First-principles data

crystal; symmetry; functional; result
KCO; I4/mmm; DFT-r2SCAN; "effective mass of electrons in the (001) plane 0.54 m_e; electron effective mass along the c axis 1.3 m_e"
Tl3Er2ScTe6; C2/m; r2SCAN+rVV10; "electron effective mass along the a axis 0.45 m_e; electron effective mass along b 0.54 m_e; effective electron mass along c* 12 m_e"